Simulation summary

With DD-r2SCANH, we obtain for tetragonal Ag3CuCl4 (silver copper chloride) (#121) (under biaxial strain of +3.6% in the (100) plane) a computed smallest valence-to-conduction band gap at the same k-point of 3.064 eV.
With PBEsol, we obtain for MoVFeAl (P4mm) a density of states within about 0.2 eV of the Fermi energy of 0.748 states/eV per atom, an average Fermi velocity of 2.084 10⁵ m/s, a spin polarisation near the Fermi level of -0.69 % and a largest on-site spin moment of 1.436 μ_B.
Calculations on tetragonal Hf2Nb2N3 (hafnium niobium nitride) (#139) with r2SCAN yield a ρph(300 K) in the ab plane of 27.47 μΩ cm, a phonon-limited electrical resistivity ρc at 300 K of 27.06 μΩ cm, an electron-phonon coupling constant λ of 0.607 and an average distance an electron travels between collisions at 300 K of 4.787 nm.
With LDA, we obtain for tetragonal Mg2CdZnO4 (magnesium cadmium zinc oxide) (#99) a computed smallest valence-to-conduction band gap at the same k-point of 2.077 eV.
Calculations on cubic Ca4Ga6O13 (calcium gallium oxide) (#217) with PBEsol yield a static εr of 7.5.
With PBEsol, we obtain for Al3GaGeO8 (Cm) a heat of formation of -2.54 eV atom⁻¹.
With LAK, we obtain for hexagonal AuIrO2 (gold iridium oxide) (#194) a V/N of 13.9 Å3/atom.
Calculations on tetragonal Cr-Rh-Cu-Ga compound CrRh4CuGa2 (#123) (pressurized to 10 GPa) with PBEsol yield a magnetization M of 0.00 Bohr magnetons per atom.